Computed values

Calculations on Zr5NbB3C2 (C2/m) with DFT-HSE06 yield a calculated bandgap energy of 0.00 eV.

Calculations on the (001) face of SrIr4Ga2Ge4 (I-42m) (8.9 Å thin film) with DFT-HSE06 yield a calculated bandgap energy of 0.00 eV.

Calculations on the (100) face of Rh3In (Pmmn) (9.0 Å thin film) with DFT-r2SCAN yield a calculated bandgap energy of 0.00 eV.

With r2SCAN+D3(BJ), we obtain for Mg4NbRh5 (P4/mmm) a calculated bandgap energy of 0.00 eV.

With DFT-r2SCAN, we obtain for the (10-10) face of Nb2CoAl3 (P63/mmc) (13.3 Å thin film) a calculated bandgap energy of 0.00 eV.

With SG4, we obtain for the (10-10) face of YSc2Al6 (P6/mmm) (13.4 Å thin film) a calculated bandgap energy of 0.00 eV.

Calculations on post-titanite CaGe2O5 with DFT-HSE06 yield a calculated bandgap energy of 4.83 eV.

Calculations on ordered Cs0.5K0.5S (Imm2) with DFT-HSE06 yield a calculated bandgap energy of 2.78 eV.

With revTPSS, we obtain for Nb4WAl (C2/m) a calculated bandgap energy of 0.00 eV.

With GW (G0W0@r2SCAN), we obtain for CdZnS2 (P3m1) a calculated bandgap energy of 2.69 eV.

Calculations on the (110) face of ScV2 (I4/mmm) (6.7 Å thin film) with DFT-HSE06 yield a calculated bandgap energy of 0.00 eV.

Calculations on Co3Al4 (R3m) with PBEsol+DMFT yield a calculated bandgap energy of 0.00 eV.

Calculations on the (110) face of Ta5Mo (P4/mmm) (6.9 Å thin film) with DFT-HSE06 yield a calculated bandgap energy of 0.00 eV.

Calculations on the (110) face of Zr3RhN (Cmcm) (12.5 Å thin film) with DFT-HSE06 yield a calculated bandgap energy of 0.00 eV.

Calculations on an atomically thin sheet of Sn3ZnO4 (Amm2) (number of layers: 1) with BEEF-vdW yield a calculated bandgap energy of 2.41 eV.

With HISS, we obtain for the (001) surface of tolovkite (IrSbS) (P213) (9.0 Å film) a calculated bandgap energy of 1.04 eV.

With HSE06+D3, we obtain for ordered Sb2S0.5Te2.5 (Cm) a calculated bandgap energy of 0.39 eV.

With r2SCAN+rVV10+SOC, we obtain for NbPo2H (R3m) a calculated bandgap energy of 0.56 eV.

Calculations on a (110)-cut slab of BeSnSb2 (≈11-Å-thick layer with the outermost Sb substituted by As, indices in the ordered crystal's lattice basis) with DFT-HSE06 yield a calculated bandgap energy of 0.47 eV.

With DFT-HSE06, we obtain for the (100) face of V7Co (I4/mmm) (6.2 Å thin film) a calculated bandgap energy of 0.00 eV.

With HISS, we obtain for the (100) face of La2YNi2B2N3 (I4/mmm) (5.5 Å thin film) a calculated bandgap energy of 0.00 eV.

Calculations on SrTeF6 (C2/m) with DFT-r2SCAN yield a calculated bandgap energy of 4.83 eV.

With vdW-DF2, we obtain for SnGe5 (P21/m) a calculated bandgap energy of 0.00 eV.

With HISS+SOC, we obtain for the (100) face of perovskite SrHfS3 (Pnma) (14.1 Å thin film) a calculated bandgap energy of 3.01 eV.